We ran LAK on Ca2CdO2I2 in #12 and found that its formation enthalpy is -2.17 eV/atom. When calcium squarate in #141 is calculated with SCAN (remark: doubtful: it includes the strain energy of another functional's geometry), the formation enthalpy is -1.30 eV/atom.